Co (space group Fm-3m), (111) surface, 4.0 Å film | r2SCAN meta-GGA (remark: doubtful) | net moment 1.82 μB/atom
elpasolite NiKRb<sub>2</sub>F<sub>6</sub>, neutral Rb-on-K antisite defect, 40-atom cell | r2SCAN meta-GGA | mean outward shift of the defect site's first shell of neighbours 0.089 Å | largest shift of a host atom 0.089 Å
Pt<sub>2</sub>In<sub>3</sub> (space group P-3m1), (10-10) face, 11.8 Å film | r2SCAN meta-GGA | mean distance to the nearest neighbour 2.696 Å | distance between the film's outermost nuclei 10.66 Å | shortest distance between two atoms 2.623 Å
Sr<sub>3</sub>AlO<sub>4</sub>H (space group I4/mcm), neutral Sr vacancy (VSr) (10-fold site), 36-atom cell, from the pure elements | r2SCAN+D4 | defect formation energy 8.84 eV
Fe<sub>2</sub>Co<sub>2</sub>PtNi (space group P-3m1) | r2SCAN meta-GGA | volume 12.1 Å³/atom
MgYScAl (space group F-43m), (110) face, 7.5 Å film | DFT-LDA (remark: doubtful: it includes the strain energy of another functional's geometry) | surface energy 1.36 J/m2
Mn3N2 (space group P4/mmm), Cu substituting for Mn (5-fold site), 1 in 24 | r2SCAN+rVV10 | density of states within about 0.4 eV of the Fermi level 0.297 states/eV per atom | spin polarisation near the Fermi level 3.99 % | net spin moment of the cell 4.671 μB | largest spin moment on one atom 3.545 μB
Mg<sub>2</sub>RhAu (space group P4/mmm), (110) face, 6.9 Å film | HISS+SOC | work function 4.22 eV